First-principles data

H-terminated Ru(0001) with one H atom in every fcc hollow, reaction Ru(EtCp)2 → C14H17Ru* + H* (by C-H scission; Ru(EtCp)2 = bis(ethylcyclopentadienyl)ruthenium), in-plane cell area 1.01 nm² by r²SCAN+rVV10 → Bader net atomic charge of the reacting Ru at the saddle point 0.35 e, Bader net atomic charge of the reacting C at the saddle point -0.24 e, Bader net atomic charge of the reacting H at the saddle point 0.03 e